Computed values

[DFT (r2SCAN)] substitutional Al on an Zn site near the amorphous HfO₂/amorphous InGaZn₄O₇ interface, depth in a-InGaZn₄O₇ = 0.1 Å, relative to interface 1 (remark: one site in one model; shallow levels aren't counted): stable charge across the gap of amorphous InGaZn4O7 = 1 e